DFT results

According to LDA, tetragonal Ba2RhIr3Sn4 in P-4m2 has a density of states within about 0.4 eV of the Fermi level of 0.651 states/eV per atom. At the r²SCAN level, Ti5VGa6 in Immm shows a density of states within about 0.4 eV of the Fermi level of 0.604 states/eV per atom. At the r²SCAN level, a neutral Y vacancy in tetragonal Y2HfP3 in I4/mmm (30-atom supercell) shows a density of states within about 0.4 eV of the Fermi level of 0.160 states/eV per atom. According to r²SCAN, triclinic Ti6Cr2C3N5 in P1 has a density of states within about 0.4 eV of the Fermi level of 0.249 states/eV per atom, a spin polarisation near the Fermi level of -30.64 % and a largest spin moment on one atom of 2.221 μB. According to HSE12, tetragonal ordered Nb2W2.5Mo0.5 in P4/mmm has a density of states within about 0.4 eV of the Fermi level of 0.456 states/eV per atom. At the BEEF-vdW level, neutral H at an interstitial site in monoclinic Sr6ZnIn in C2/m (32-atom supercell) (remark: doubtful: the average over energy may be far from the value at the Fermi level itself, and can even change the other way) shows a density of states within about 0.4 eV of the Fermi level of 0.929 states/eV per atom. According to r²SCAN+rVV10, a neutral Se interstitial in Nb3MoS7Se in R3m (36-atom cell) has a density of states within about 0.4 eV of the Fermi level of 0.544 states/eV per atom. According to r²SCAN, Zr substituting for U in UFeSi in Pnma (25% Zr) (remark: doubtful: the cells may be in different spin or electronic states, so their differences needn't come from the stated change) has a density of states within about 0.4 eV of the Fermi level of 0.933 states/eV per atom. At the GGA-PBEsol level, a Ti-on-vanadium substitution in tetragonal Nb2VAu2 in I4/mmm (1 in every 5 substituted) shows a density of states within about 0.4 eV of the Fermi level of 0.742 states/eV per atom. According to r²SCAN+SOC, neutral antisite Au on the Ru sublattice in cubic Nb6RuAu in Pm-3 (32-atom supercell) has a density of states within about 0.4 eV of the Fermi level of 0.864 states/eV per atom. According to r²SCAN, Sb substituting for Al (site 1 of 3) in MoAl5 in P6322 (1 in 30) has a density of states within about 0.4 eV of the Fermi level of 0.218 states/eV per atom. At the r²SCAN level, a neutral Ag vacancy in tetragonal Pd6NiAg in P4/mmm (32-atom supercell) shows a density of states within about 0.4 eV of the Fermi level of 1.079 states/eV per atom, a spin polarisation near the Fermi level of -41.43 %, a net spin moment of the cell of 11.52 μB and a largest spin moment on one atom of 1.139 μB. According to HSEsol, a Zn-on-Al substitution (site 1 of 3) in trigonal AgAl in P3m1 (with 3.7% zinc) has a density of states within about 0.4 eV of the Fermi level of 0.251 states/eV per atom. According to rev-vdW-DF2, a neutral In vacancy (site 2 of 2) in tetragonal Pd12In3Sb in P4/mmm (32-atom supercell) has a density of states within about 0.4 eV of the Fermi level of 0.757 states/eV per atom. According to HSE, a Mo-on-Bi substitution in hexagonal Ta3Bi2S6 in P63/mcm (1 in every 8 substituted) has a density of states within about 0.4 eV of the Fermi level of 0.303 states/eV per atom, a spin polarisation near the Fermi level of 11.79 %, a net spin moment of the cell of 2.173 μB and a largest spin moment on one atom of 3.005 μB. According to LDA, rhombohedral AgIn3Sn2S8 in R3m has a density of states within about 0.4 eV of the Fermi level of 0.109 states/eV per atom. At the OFR2 level, Ti4Ir27Rh in Cmmm shows a density of states within about 0.4 eV of the Fermi level of 0.761 states/eV per atom. At the HSE12 level, a neutral Sc vacancy (site 2 of 2) in tetragonal Sc3S4 in I4/mmm (35-atom supercell) shows a density of states within about 0.4 eV of the Fermi level of 0.128 states/eV per atom. At the LDA level, N substituting for C (next to 3 Nb and 2 Ta) in TaNbC2 in P-6m2 (1 in 16) (remark: doubtful) shows a density of states within about 0.4 eV of the Fermi level of 0.401 states/eV per atom. At the r²SCAN level, a neutral Al-on-La antisite in La2Cu3ZnAl4 in P-4m2 (30-atom cell) shows a density of states within about 0.4 eV of the Fermi level of 0.449 states/eV per atom. At the GGA-PBEsol level, neutral antisite Ti on the Nb sublattice in cubic TiNbZn4 in F-43m (24-atom supercell) shows a density of states within about 0.4 eV of the Fermi level of 0.993 states/eV per atom. According to r²SCAN, Ag substituting for Cu (site 2 of 2) in Cu4NiSi2S7 in P1 (1 in 8) has a density of states within about 0.4 eV of the Fermi level of 0.255 states/eV per atom, a spin polarisation near the Fermi level of -28.09 %, a net spin moment of the cell of 3.991 μB and a largest spin moment on one atom of 1.286 μB. According to HSE, a neutral Al vacancy in monoclinic NiGa2Al in P21/m (24-atom supercell) has a density of states within about 0.4 eV of the Fermi level of 0.248 states/eV per atom. According to MS-B86bl, a Ta-on-Sc substitution in tetragonal ScNi2Al2 in P4/nmm (1 in every 8 substituted) has a density of states within about 0.4 eV of the Fermi level of 0.641 states/eV per atom. At the optB88-vdW level, AuIn2 in Fm-3m shows a density of states within about 0.4 eV of the Fermi level of 0.355 states/eV per atom. According to LDA, Ir3NiSi2 in P-4m2 has a density of states within about 0.4 eV of the Fermi level of 0.644 states/eV per atom. At the r²SCAN+rVV10+SOC level, L12 Ag3In shows a density of states within about 0.4 eV of the Fermi level of 0.301 states/eV per atom. At the optB88-vdW level, a neutral Ga vacancy (next to 2 As and 2 Sb) in monoclinic In3Ga3AsSb5 in Cm (36-atom supercell) shows a density of states within about 0.4 eV of the Fermi level of 0.300 states/eV per atom. At the HSE level, a neutral La vacancy in La2Ir4ZnGe3 in P-4m2 (30-atom cell) shows a density of states within about 0.4 eV of the Fermi level of 0.394 states/eV per atom. At the GGA-PBEsol level, monoclinic Mg15InCu4Ga4 in C2 shows a density of states within about 0.4 eV of the Fermi level of 0.375 states/eV per atom. According to GGA-PBEsol, trigonal TiWN2 in P3m1 has a density of states within about 0.4 eV of the Fermi level of 0.571 states/eV per atom. According to r²SCAN+D3(BJ), trigonal HfNbTe4 in P-3m1 has a density of states within about 0.4 eV of the Fermi level of 0.435 states/eV per atom.